Simulation summary

r2SCAN+rVV10 with HSE06 band edges predicts that Se(S) in monoclinic BS2 (boron disulfide) [P2_1/c, No. 14] (at (0.39, 0.74, 0.78), Wyckoff 4e, for the growth condition that minimizes the defect's E_f) has an E_form (EF at midgap) of 0.03 eV. DFT-r2SCAN gives neutral V(Si) in trigonal Ba3Si6O9N4 [P3, No. 143] (Wyckoff 3d, x = 0.04, y = 0.79, z = 0.48, silicon-rich growth conditions) an energy of formation with atoms fixed at their unrelaxed positions of 14.03 eV and a change in net magnetisation of 2 Bohr magnetons. r2SCAN+rVV10 gives the random-alloy phase of Ge0.5Sn0.5S [Pnma, No. 62] a formation energy of -0.39 eV atom⁻¹. DFT-HSE06 predicts that V(F) in monoclinic SrY2F8 [C2/m, No. 12] (8j site at (0.19, 0.14, 0.57)) (remark: further charges may be stable) has a (+1/0) defect level above the top of the valence band of 7.72 eV, a (+1/0) defect level below the bottom of the conduction band of 1.69 eV, a (0/−1) defect level above the top of the valence band of 8.23 eV and a (0/−1) defect level below the bottom of the conduction band of 1.18 eV. r2SCAN with HSE06 band edges gives Nd(Sc) in hexagonal Sc2O2S (scandium oxysulphide) [P6_3/mmc, No. 194] (in the growth regime where the defect forms most readily) a formation energy at the VBM for charge state 0 of 1.10 eV. r2SCAN+rVV10 with HSE06 band edges gives Mg on In's site in In4As3P [P-43m] a (0/−1) defect level above the top of the valence band of 0.03 eV and a (0/−1) defect level below the bottom of the conduction band of 0.62 eV. DFT-HSE06 gives Ti(Nb) in tetragonal KNaLaNbO5 [P4/nmm, No. 129] (remark: further charges may be stable) a (+1/0) defect level above the top of the valence band of 1.26 eV, a (+1/0) defect level below the bottom of the conduction band of 3.81 eV, a (0/−1) defect level above the top of the valence band of 1.28 eV and a (0/−1) defect level below the bottom of the conduction band of 3.79 eV. DFT-HSE06 gives the (10-1) surface of DyP5 [P21/m] (ending in P over DyP2, from the bulk band edges) (remark: 4f levels left out) an electron affinity of 4.59 eV. r2SCAN with HSE06 band edges predicts that Ga(P) in monoclinic Sr3Ga2P4 [C2/c, No. 15] (at (0.12, 0.32, 0.02), Wyckoff 8f, defect E_form minimized over allowed chemical potentials) has an E_form (EF at midgap) of 1.64 eV. DFT-HSE06 gives the P(Si)-H(i) complex in 4H-carborundum a binding energy of the complex for EF at the VBM (positive = bound) of -0.40 eV, a binding energy of the complex for EF at midgap (positive = bound) of 0.05 eV, a binding energy of the complex for EF at the CBM (positive = bound) of 0.45 eV and a binding energy of the complex for neutral defects (positive = bound) of 2.39 eV. DFT-r2SCAN gives a (011) slab of orthorhombic Nb3B4 [Immm, No. 71] (half a plane of Nb termination above B and, on the other side, half a plane of Nb termination above Nb and Nb) a surface energy averaged over both terminations of 3.75 J m-2 and a mean tensile surface stress averaged over in-plane directions of 2.8 N/m. DFT-r2SCAN predicts that a (10-10) slab of hexagonal PuCl3 (plutonium(III) chloride) [P6_3/m, No. 176] (Cl termination above Cl and Pu) has an atom-projected moment m of the Pu atoms closest to the surface of 4.77 Bohr magnetons.